Calculated properties

## amorphous In-Ga-Zn oxide (In:Ga:Zn = 3:2:1), O atom (bonded to 2 In and 1 Ga; to 3 In and 1 Ga without the defect; 3.05 Å from the defect) at an O vacancy (charge +2; the missing O was bonded to 3 In; nearest metals In at 2.0 Å, In at 2.3 Å, In at 2.4 Å, Ga at 3.1 Å and Ga at 3.4 Å)
r²SCAN results
remark: such values missed their lab check; a learned potential made the glass; the sign means little, as η is near 1
C_Q(¹⁷O): 2.95 MHz
quadrupolar asymmetry parameter η_Q: 0.95

## hexagonal La2O3 (P-3m1), N on O's site, net spin 0 μB at charge +1 and 1 μB at charge 0, in a metastable form at charge 0
HSE06 + one-dimensional multiphonon theory results
remark: one charge is never the lowest (negative U); such values missed their lab check badly, and real capture can be far faster
direct multiphonon electron capture cross-section at 300 K, charge state +1: 2.2e-14 cm²
direct multiphonon electron capture cross-section at 150 K, charge state +1: 5.2e-14 cm²
direct multiphonon electron capture cross-section at 450 K, charge state +1: 1.3e-14 cm²
C_n (300 K, direct multiphonon capture, defect charge q = +1 before capture): 2.6e-07 cm³/s
thermal activation energy of σ_n near 300 K, electron capture at q = +1: -0.03 eV

## PtSSe (Se-Pt-S from the bottom) on HfS2 bilayer with the HfS2 layer on AbC and the PtSSe layer on BcA sites, bottom-up stacking notation, uppercase anions, strained into a commensurate 1×1 cell
rev-vdW-DF2 results
remark: not checked against measurements
potential step ΔV (upper minus lower vacuum): -673.6 mV
rigid-layer shear mode frequency: 12.2 1/cm
interlayer breathing mode of rigid layers: 28.5 1/cm

## amorphous Si2N2O surface with 1.7 NH2/nm², 3.4 OH/nm² and 3.4 NH/nm², etch step (*O)SiF3 + HCl(g) → *OH + SiClF3(g) (HCl breaking the last Si-O back bond; once the site has reacted with 2 HF; the site also has a dative bond to *NH2), the Si atom with initial neighbours F 1.64 Å, F 1.64 Å, F 1.67 Å, N 1.75 Å, O 1.77 Å, cleaving its 1.77 Å bond, 1.18 nm² slab cell
r2SCAN+rVV10 results
remark: one patch of a glass that a learned potential made; one site of one small amorphous model; the reference surface relaxed to a lower form; the surface is metastable, as it has a lower form
ZPE correction to E_TS (referenced to the separated reactants): -0.02 eV

## individual H atom on an uncovered TaC(100) substrate
rev-vdW-DF2 results
remark: the same calculation in r2SCAN+rVV10 missed its lab check on barriers
E_d (hopping, easiest direction): 0.678 eV

## cubic cadmium telluride, Te monovacancy, lowest-energy configuration for each charge state
r²SCAN results
remark: not checked against measurements
V_rel (q = 0): -24.7 Å³
lower bound over defect orientations of the formation energy change per unit tensile biaxial strain in the (001) plane, defect charge 0: 26 meV/%
upper bound over defect orientations of the formation energy change per unit tensile biaxial strain in the (001) plane, defect charge 0: 71 meV/%
strain derivative of the defect formation energy for uniaxial stress along [110] (tensile strain positive), charge state 0, minimum over defect orientations: 7 meV/%
strain derivative of the defect formation energy for uniaxial stress along [110] (tensile strain positive), charge state 0, maximum over defect orientations: 65 meV/%

## TiB2 (titanium diboride) (P6/mmm, hexagonal), one C atom captured by the Ti monovacancy, C coordinated to 3 B, host B in off-lattice positions
r2SCAN+rVV10 on rescaled r2SCAN geometries results
remark: not checked against measurements
binding energy of interstitial carbon to the vacancy excluding ZPE (positive for attraction): 3.65 eV
C–vacancy binding energy (relative to interstitial C, positive for attraction, with r2SCAN ZPE correction): 3.69 eV

## amorphous SiO2 with one OH group per six Si atoms (Si36O75H6 model), reaction Si-O + HBr → Si-Br + H-O of one molecule with one Si-O bond, pre-reaction complex at a representative 1.61 Å Si–O bond, attacked Si coordinated by 4 O, leaving O by 2 Si at 170° to that bond
r2SCAN+rVV10 results
remark: the glass is a bond-switching model
distance between the attacked Si and the leaving O: 1.62 Å
separation between the Si under attack and the incoming molecule's Br: 4.03 Å
d(Br_molecule–H_transferred): 1.42 Å
d(O_leaving–H_transferred): 2.35 Å